Relaxed structures from a DFT study of the reaction NH3(g) + CH3* → NH2* + CH4(g) (exchange with a surface group; the molecule's H atom bonds to the surface group's C atom, and the rest of the molecule stays on the surface) at a surface Ga atom on otherwise H-covered GaN(0001), strained by −1.5% in its plane

They can include metastable forms and reference structures, such as a clean host or a free molecule. Learned potentials proposed many of the starting structures, and made any amorphous part.

A slab (B3CF9Ga48H23N49), relaxed in r2SCAN+rVV10 with the first 45 atoms held:
133
Lattice="10.84 0 0 -5.42 9.3877 0 0 0 27.5" pbc="T T F"
F 3.035 1.156 6
F 8.321 2.051 6
F -0.517 3.052 6
F -2.385 4.285 6
F 2.901 5.18 6
F 4.903 6.181 6
F 3.035 7.414 6
F -2.519 8.31 6
F -0.517 9.31 6
B 3.613 0 6.457
B -1.807 3.129 6.457
B 3.613 6.258 6.457
H 9.033 0 6.987
H 0.903 1.565 6.987
H 6.323 1.565 6.987
H 3.613 3.129 6.987
H 0.903 4.694 6.987
H 6.323 4.694 6.987
H -1.807 6.258 6.987
H -4.517 7.823 6.987
H 0.903 7.823 6.987
N 3.613 0 7.997
N 9.033 0 7.997
N 0.903 1.565 7.997
N 6.323 1.565 7.997
N -1.807 3.129 7.997
N 3.613 3.129 7.997
N 0.903 4.694 7.997
N 6.323 4.694 7.997
N -1.807 6.258 7.997
N 3.613 6.258 7.997
N -4.517 7.823 7.997
N 0.903 7.823 7.997
Ga 1.807 0 8.642
Ga 7.227 0 8.642
Ga -0.903 1.565 8.642
Ga 4.517 1.565 8.642
Ga 1.807 3.129 8.642
Ga 7.227 3.129 8.642
Ga -0.903 4.694 8.642
Ga 4.517 4.694 8.642
Ga -3.613 6.258 8.642
Ga 1.807 6.258 8.642
Ga -0.903 7.823 8.642
Ga 4.517 7.823 8.642
N 1.803 0 10.581
N 7.225 0.001 10.572
N -0.9 1.562 10.586
N 4.518 1.569 10.581
N 1.808 3.128 10.572
N 7.222 3.127 10.586
N -0.902 4.697 10.586
N 4.517 4.69 10.586
N -3.613 6.259 10.57
N 1.803 6.258 10.586
N -0.901 7.82 10.581
N 4.519 7.826 10.586
Ga 3.614 0.002 11.247
Ga 9.031 0 11.246
Ga -1.807 3.129 11.247
Ga 0.905 4.691 11.249
Ga 6.325 4.696 11.246
Ga -1.807 6.262 11.25
Ga 3.613 6.258 11.248
Ga 0.907 1.564 11.253
Ga 6.318 1.562 11.254
Ga 3.613 3.125 11.256
Ga -4.514 7.825 11.25
Ga 0.901 7.824 11.251
N 3.615 0.004 13.193
N 9.025 0 13.181
N 0.913 1.568 13.188
N 6.316 1.556 13.19
N 3.607 3.122 13.191
N 9.033 3.129 13.213
N 0.908 4.685 13.185
N 6.329 4.701 13.18
N -1.812 6.266 13.183
N 3.613 6.259 13.215
N -4.508 7.822 13.184
N 0.901 7.83 13.185
Ga -0.885 1.54 13.838
Ga 7.195 3.125 13.838
Ga -0.892 4.722 13.836
Ga 4.531 4.666 13.84
Ga 1.776 6.26 13.84
Ga 4.535 7.848 13.837
Ga 1.807 0 13.864
Ga 7.224 -0.001 13.886
Ga 4.515 1.568 13.881
Ga 1.809 3.127 13.898
Ga -3.612 6.261 13.883
Ga -0.903 7.823 13.863
N 9.949 1.536 15.801
N 4.52 1.582 15.82
N 1.806 3.13 15.813
N 7.194 3.128 15.802
N -0.89 4.72 15.799
N 4.538 4.67 15.799
N -3.613 6.257 15.796
N 1.776 6.254 15.807
N -0.896 7.811 15.793
N 4.531 7.852 15.803
N -3.626 9.386 15.795
N 1.809 9.384 15.799
Ga 9.032 3.128 16.087
Ga 3.616 6.257 16.087
Ga -1.807 9.386 16.354
Ga 0.917 1.567 16.548
Ga -1.822 6.27 16.545
Ga -4.499 7.814 16.54
Ga 0.901 7.841 16.543
Ga 9.006 -0.001 16.573
Ga 6.326 1.542 16.552
Ga 3.598 3.132 16.585
Ga 0.909 4.67 16.574
Ga 6.34 4.718 16.567
H 0.899 1.515 18.106
H 6.34 1.53 18.111
H 0.865 4.706 18.124
H 6.344 4.7 18.118
H -1.806 6.291 18.104
H -4.485 7.835 18.104
H 0.868 7.838 18.106
H 3.618 9.382 18.124
N -1.817 9.313 18.396
C 3.608 3.272 18.558
H -1.089 8.677 18.719
H -2.717 8.964 18.724
H 3.767 0.842 18.808
H 3.556 4.325 18.847
H 2.738 2.787 19.006
H 4.53 2.88 18.993

A slab (B3F9Ga48H19N49), relaxed in r2SCAN+rVV10 with the first 45 atoms held:
128
Lattice="10.84 0 0 -5.42 9.3877 0 0 0 27.5" pbc="T T F"
F 3.035 1.156 6
F 8.321 2.051 6
F -0.517 3.052 6
F -2.385 4.285 6
F 2.901 5.18 6
F 4.903 6.181 6
F 3.035 7.414 6
F -2.519 8.31 6
F -0.517 9.31 6
B 3.613 0 6.457
B -1.807 3.129 6.457
B 3.613 6.258 6.457
H 9.033 0 6.987
H 0.903 1.565 6.987
H 6.323 1.565 6.987
H 3.613 3.129 6.987
H 0.903 4.694 6.987
H 6.323 4.694 6.987
H -1.807 6.258 6.987
H -4.517 7.823 6.987
H 0.903 7.823 6.987
N 3.613 0 7.997
N 9.033 0 7.997
N 0.903 1.565 7.997
N 6.323 1.565 7.997
N -1.807 3.129 7.997
N 3.613 3.129 7.997
N 0.903 4.694 7.997
N 6.323 4.694 7.997
N -1.807 6.258 7.997
N 3.613 6.258 7.997
N -4.517 7.823 7.997
N 0.903 7.823 7.997
Ga 1.807 0 8.642
Ga 7.227 0 8.642
Ga -0.903 1.565 8.642
Ga 4.517 1.565 8.642
Ga 1.807 3.129 8.642
Ga 7.227 3.129 8.642
Ga -0.903 4.694 8.642
Ga 4.517 4.694 8.642
Ga -3.613 6.258 8.642
Ga 1.807 6.258 8.642
Ga -0.903 7.823 8.642
Ga 4.517 7.823 8.642
N 4.519 1.568 10.581
N 9.936 1.562 10.586
N 1.802 3.129 10.57
N 7.225 3.141 10.581
N -0.902 4.707 10.589
N 4.519 4.694 10.585
N -3.61 6.259 10.58
N 1.805 6.261 10.594
N -0.901 7.814 10.578
N 4.522 7.819 10.589
N -3.623 9.385 10.577
N 1.808 9.375 10.565
Ga 0.906 1.561 11.249
Ga 6.338 1.562 11.22
Ga -1.803 3.137 11.244
Ga 3.61 3.134 11.24
Ga -1.812 9.377 11.232
Ga 3.613 9.381 11.242
Ga 0.904 4.694 11.252
Ga 6.32 4.701 11.258
Ga -1.807 6.268 11.273
Ga 3.614 6.256 11.263
Ga -4.513 7.823 11.263
Ga 0.892 7.822 11.263
N 6.364 1.555 13.136
N 0.907 1.562 13.182
N -1.8 3.144 13.206
N 3.6 3.129 13.173
N 0.908 4.689 13.19
N 6.312 4.706 13.203
N 3.614 6.248 13.241
N -1.811 6.28 13.218
N -4.505 7.821 13.2
N 0.878 7.829 13.203
N -1.818 9.376 13.168
N 3.61 9.372 13.174
Ga 4.549 1.552 13.749
Ga 9.942 1.538 13.817
Ga 7.203 3.13 13.824
Ga 1.807 0.003 13.881
Ga 1.798 3.121 13.878
Ga -0.887 4.733 13.855
Ga 4.518 4.65 13.876
Ga -3.615 6.261 13.916
Ga 1.77 6.266 13.856
Ga -0.92 7.848 13.929
Ga 4.539 7.841 13.857
Ga 1.811 9.38 13.874
N 4.621 1.566 15.621
N 1.786 0.02 15.816
N 9.914 1.535 15.765
N 1.788 3.11 15.807
N 7.211 3.151 15.781
N -0.874 4.742 15.825
N 7.216 6.25 15.831
N 1.763 6.266 15.815
N 4.538 7.829 15.819
N 1.823 9.367 15.782
N 4.492 4.614 15.909
N -0.938 7.883 15.894
Ga -1.798 3.147 16.083
Ga 3.599 6.248 16.127
Ga 3.601 0.147 16.417
Ga 3.589 2.951 16.426
Ga 6.359 1.544 16.474
Ga 0.85 1.562 16.544
Ga 0.928 4.677 16.585
Ga 6.344 4.701 16.603
Ga -1.831 6.293 16.607
Ga -4.488 7.822 16.583
Ga 0.892 7.861 16.589
Ga 3.586 9.377 16.568
N 3.485 1.559 17.95
H 6.307 1.58 18.033
H 9.037 0.017 18.115
H 0.701 1.604 18.092
H 0.988 4.666 18.137
H -4.499 7.847 18.135
H 0.95 7.845 18.14
H 6.336 4.631 18.154
H -1.816 6.229 18.157
H 4.344 1.559 18.497
H 2.702 1.555 18.597
